DFT results

| Formula | Space group | Case | Method | Smallest-magnitude principal value of the ¹⁴N hyperfine tensor [MHz] | Principal component of A(¹⁴N) with the second-largest magnitude [MHz] | Largest-magnitude principal value of the ¹⁴N hyperfine tensor [MHz] | Core-polarization correction to the ¹⁴N Fermi-contact hyperfine coupling [MHz] |
|---|---|---|---|---|---|---|---|
| wurtzite GaN | P63mc | interstitial F next to interstitial F, charge -1, spin 1/2, about Cs symmetry, nucleus: N with 4 Ga at 1.92 to 1.97 Å, 2.69 Å from the atom with the most spin, mean of 2 alike | HSE06 | 6.73 | 6.76 | 15.1 | -2.50 |